First-principles data

Within PBEsol at r2SCAN's lattice, a native O interstitial neighboring a native O interstitial in m-ZrO2 (charge +1, at a 3-fold site of O, C1 symmetry) is found to have a shortest O–O bond length at the defect of 1.393 angstrom and an O–O interatomic distance ranked 2nd shortest at the defect of 1.466 angstrom.